Simulation summary

We ran r2SCAN on lutetium bismuth selenide (Lu5BiSe4) (Immm, No. 71) and found that its density of states within about 0.2 eV of the Fermi energy is 0.416 states/eV per atom, its Voigt–Reuss–Hill shear modulus is 33.83 GPa, its Young's modulus (Voigt–Reuss–Hill average) is 89.30 GPa, its isotropic Poisson ratio (VRH) is 0.320, its isotropic aggregate V_P is 3.602 km/s and its polycrystalline transverse sound velocity is 1.853 km/s. When the Nb-Ru-Co compound NbRuCo4 (F-43m, No. 216) ((111) in-plane biaxial strain of +1.5%) is calculated with rSCAN, the density of states within about 0.2 eV of the Fermi energy is 0.795 states/eV per atom, the spin polarization ratio near the Fermi energy is -35.51 % and the maximum atom-resolved spin moment is 1.870 Bohr magnetons. When SrCu2GeO4 (I-42m, No. 121) is calculated with TM, the density of states within about 0.2 eV of the Fermi energy is 0.143 states/eV per atom. We ran HSE06 on La2Au3Al4Ge (P-4m2) (-2% uniaxial strain along [100]) and found that its density of states within about 0.2 eV of the Fermi energy is 0.304 states/eV per atom, its energy difference ΔE with respect to the unstrained lattice is 2.624 meV/atom and its tension-positive uniaxial stress is -2.174 GPa. When titanium telluride (Ti5Te4) (I4/m, No. 87) is calculated with r²SCAN-L, the density of states within about 0.2 eV of the Fermi energy is 0.793 states/eV per atom. We ran MS-B86bl on silver silicide (Ag8Si) (I4/mmm, No. 139) (remark: doubtful: the k-mesh, or the interpolation on it, may be too coarse) and found that its density of states within about 0.2 eV of the Fermi energy is 0.250 states/eV per atom. When ScInCS (P2/m) is calculated with LAK, the density of states within about 0.2 eV of the Fermi energy is 0.081 states/eV per atom. We ran TPSS on zirconium iridium nickel silicide (Zr2IrNi3Si4) (P-4m2, No. 115) and found that its density of states within about 0.2 eV of the Fermi energy is 0.407 states/eV per atom. We ran r2SCAN on HgGe2SnSe4 (Cmmm, No. 65) (cell parameters taken from HgGe2SnS4) and found that its density of states within about 0.2 eV of the Fermi energy is 0.251 states/eV per atom. When the Co-Cu-Pt-Pd compound CoCu2Pt2Pd4 (Imm2, No. 44) is calculated with mBEEF, the density of states within about 0.2 eV of the Fermi energy is 0.697 states/eV per atom, the spin polarization ratio near the Fermi energy is -20.55 % and the maximum atom-resolved spin moment is 2.246 Bohr magnetons. When the Mn-Fe-Pt-Pd compound MnFe2Pt2Pd5 (P4mm, No. 99) is calculated with r²SCAN+rVV10, the density of states within about 0.2 eV of the Fermi energy is 0.760 states/eV per atom, the spin polarization ratio near the Fermi energy is -43.95 % and the maximum atom-resolved spin moment is 4.027 Bohr magnetons. We ran LDA on Cu3AsS2Se2 (Fmm2, No. 42) (biaxially strained by +2.4% in the (100) plane, cell otherwise fixed) and found that its density of states within about 0.2 eV of the Fermi energy is 0.349 states/eV per atom. When the Mn-Pd compound Mn3Pd (Imm2, No. 44) is calculated with WC, the density of states within about 0.2 eV of the Fermi energy is 1.349 states/eV per atom and the average band velocity magnitude at E_F is 2.506 10⁵ m/s. We ran HSE06 on the Nb-Pt compound Nb3Pt2 (I4/mmm, No. 139) and found that its density of states within about 0.2 eV of the Fermi energy is 0.578 states/eV per atom. We ran HSE06 on Ni2Cu3 (Immm) (+2% biaxial strain in the (100) plane) and found that its density of states within about 0.2 eV of the Fermi energy is 0.313 states/eV per atom, its spin polarization ratio near the Fermi energy is -20.31 % and its maximum atom-resolved spin moment is 0.917 Bohr magnetons. When Ge4Si3C (R3m, No. 160) ((11-20) in-plane biaxial strain of -1.5%) is calculated with PBEsol, the density of states within about 0.2 eV of the Fermi energy is 0.063 states/eV per atom, the energy difference ΔE with respect to the unstrained lattice is 5.435 meV/atom and the mean in-plane stress (negative in compression) is -3.078 GPa. We ran OFR2 on Nb5W4 (I4/mmm) (-1% biaxial strain in the (001) plane) and found that its density of states within about 0.2 eV of the Fermi energy is 0.772 states/eV per atom, its energy difference ΔE with respect to the unstrained lattice is 4.421 meV/atom and its mean in-plane stress (negative in compression) is -3.800 GPa. We ran TASK on 3R-niobium disulfide (remark: doubtful: the average over energy may be far from the value at the Fermi level itself, and can even change the other way) and found that its density of states within about 0.2 eV of the Fermi energy is 0.895 states/eV per atom. When B20 chromium monogermanide (P213, No. 198) (+1.5% [111] uniaxial strain, lateral dimensions fixed) is calculated with r2SCAN, the density of states within about 0.2 eV of the Fermi energy is 0.500 states/eV per atom, the spin polarization ratio near the Fermi energy is -55.62 % and the maximum atom-resolved spin moment is 2.161 Bohr magnetons. We ran PBEsol on Ni3In (P63/mmc) (+3% biaxial strain in the (0001) plane) and found that its density of states within about 0.2 eV of the Fermi energy is 1.088 states/eV per atom, its spin polarization ratio near the Fermi energy is -32.53 %, its maximum atom-resolved spin moment is 0.164 Bohr magnetons, its energy difference ΔE with respect to the unstrained lattice is 17.93 meV/atom and its mean in-plane stress (negative in compression) is 7.339 GPa. When Ir4AuSn5 (P4/mmm) is calculated with PBEsol (remark: doubtful), the density of states within about 0.2 eV of the Fermi energy is 0.610 states/eV per atom. We ran HSE06 on Pd7Al (P-1) and found that its density of states within about 0.2 eV of the Fermi energy is 0.819 states/eV per atom. We ran r2SCAN on Pt2GeSi (Pmc21, No. 26) and found that its density of states within about 0.2 eV of the Fermi energy is 0.229 states/eV per atom. We ran LDA on Mn6O (P-31m) (-1.5% uniaxial strain along [11-20]) and found that its density of states within about 0.2 eV of the Fermi energy is 1.148 states/eV per atom. We ran rSCAN on Lu2SbBi (R-3m, No. 166) and found that its density of states within about 0.2 eV of the Fermi energy is 0.124 states/eV per atom. When Co3Ga2B2 (Cmmm) is calculated with HISS, the density of states within about 0.2 eV of the Fermi energy is 0.306 states/eV per atom. We ran mBEEF on MoTe2 (C2/m) and found that its density of states within about 0.2 eV of the Fermi energy is 0.224 states/eV per atom. We ran LDA on aluminum telluride (Al3Te4) (C2/m, No. 12) and found that its density of states within about 0.2 eV of the Fermi energy is 0.234 states/eV per atom. We ran N12 on the W-Co-Pt-Ni compound W2Co3PtNi2 (Pmm2, No. 25) (uniaxial [001] strain of -1.5%) and found that its density of states within about 0.2 eV of the Fermi energy is 0.809 states/eV per atom, its energy difference ΔE with respect to the unstrained lattice is 2.297 meV/atom and its tension-positive uniaxial stress is -3.850 GPa. We ran r2SCAN on Sr2Fe2BiSbN (Cm, No. 8) and found that its density of states within about 0.2 eV of the Fermi energy is 0.220 states/eV per atom, its spin polarization ratio near the Fermi energy is 15.73 % and its maximum atom-resolved spin moment is 2.784 Bohr magnetons. When the Rh-Al compound RhAl2 (I4/mmm, No. 139) is calculated with HSE06, the density of states within about 0.2 eV of the Fermi energy is 0.210 states/eV per atom and the average band velocity magnitude at E_F is 8.032 10⁵ m/s. When hafnium zinc gallium nitride (Hf4ZnGaN2) (P-6m2, No. 187) (+3% [11-20] uniaxial strain, lateral dimensions fixed) is calculated with r2SCAN, the density of states within about 0.2 eV of the Fermi energy is 0.299 states/eV per atom, the energy difference ΔE with respect to the unstrained lattice is 12.29 meV/atom and the tension-positive uniaxial stress is 8.336 GPa.